Computed values

transition-state theory on HSE06-D3(BJ)//r2SCAN+rVV10 run on α-cristobalite SiO2(101) with 4.9 single silanols per nm², reaction Y-O-H* + SiCl4 → Y-O-SiCl3* + HCl (next cycle's ligand exchange; following O-H* + YCp3 → O-Y(C5H5)2* + CpH and then O-Y(C5H5)2* + H2O → O-Y(C5H5)(OH)* + CpH and then O-Y(C5H5)(OH)* + H2O → O-Y(OH)2* + CpH; the grafted Y is bonded to three O and one OH of the surface), 1.63 nm² cell (remark: r2SCAN+rVV10 missed its lab check on barriers; a barrierless path may exist; a higher saddle may lie on the way; a surface group had already gained or lost an atom, unlike in the equation; the starting fragment isn't quite the equation's) finished: log10 of the rate constant (s⁻¹) for reaction from the adsorbed state at 400 °C = 8.5
DD-r2SCAN run on monoclinic HfO₂ [No. 14], nearest-neighbor Ba_Hf–Ta_Hf pair, lowest formation energy configuration for each q (remark: not checked against measurements) finished: relaxation volume (charge state -1, electron reservoir at the VBM) = 16.8 Å^3, defect relaxation volume in charge state -1 at EF = E_CBM = 15.6 Å^3, gradient of formation energy against tensile biaxial strain, (001) plane, charge -1, p-type limit (EF at VBM) = -341 meV/%, dE_f/dε (uniaxial stress ∥ [100], tensile ε > 0, q = -1, EF = E_VBM) = -152 meV/%